First-principles data

* (0001) surface of β-Si3N4 with NH2 and NH coverages of 6.0 and 6.0 nm⁻², N atom (in C6H23HfN6Ti; bonded to 2 H, Hf and Ti) of the adsorbed product of the step Hf-N-H* + Ti(NMe2)4 → Hf-N-Ti(NMe2)3* + HNMe2 (earlier: HfCl4 binds at N-H and loses Cl as HCl, then NH3 replaces the grafted group's Cl with NH2, releasing HCl (three times)), surface coverage 0.67 nm⁻²: r2SCAN+rVV10 (remark: the product may have lower forms) r(N-H) 1.01 Å, r(N-Hf) 2.18 Å, r(N-Ti) 2.38 Å, perpendicular height above the outermost heavy atom of the adsorbate-free substrate 2.5 Å
* Ru(0001) with a quarter monolayer of atomic oxygen adsorbed at hcp hollows in a (2×2) arrangement, N atom (bonded to 3 H, and to Ru of the surface) of intact adsorbed NH3, surface coverage 0.99 nm⁻²: r2SCAN+rVV10 r(N-H) 1.02 Å, adsorbate–surface N–Ru bond length 2.18 Å, perpendicular height above the outermost heavy atom of the adsorbate-free substrate 1.0 Å